{"formula": "manganese substituted for nickel at the (011) twin boundary in MnP-structured NiSi", "case": "3.01 at/nm² of solute", "xc": "r2SCAN meta-GGA", "shortest Mn-Si distance [Å]": 2.22, "shortest Mn-Ni distance [Å]": 2.62, "Bader charge of the Mn solute [e]": 0.02, "expansion normal to the boundary, relative to the clean one [Å]": -0.02}